DFT results

Compound; System; Functional; Remark; Preferred charge state for a Fermi level at the valence band top of amorphous InGaZnO4 [e]
V_O–NH complex near the a-SiO2/a-InGaZnO4 interface (model 2); 0.5 Å deep in a-InGaZnO4, measured from interface 1; HISS; "one site in one model; shallow levels aren't counted; the passivant doesn't stay bonded at the defect; includes a wider rearrangement of the stack; a more oxidized form may be more stable; a charge that is stable in HSE06 wasn't tried in r2SCAN"; 6
oxygen-vacancy–sulfur complex near the interface of an amorphous Al2O3 film on amorphous InGaZnO4; 0.2 Å deep in a-InGaZnO4, measured from interface 1; HISS; "one site in one model; shallow levels aren't counted; the passivant doesn't stay bonded at the defect; the defect moves or rebonds away from this site; includes a wider rearrangement of the stack; a more oxidized form may be more stable; its depth differs with its charge"; 6